At the RPBE level, diffusion of Ge along the fcc Rh Σ5 (210)[001] symmetric tilt GB (remark: the same calculation in r2SCAN missed its lab check) shows a relative stability of substitutional Ge (energy above the lowest-energy Ge state there) of 0.00 eV, an energy of the Ge–vacancy complex on Rh sites above the most stable Ge configuration there of 1.04 eV and an energy difference between the Ge interstitial or interstitialcy and the most stable state of Ge there of 0.51 eV.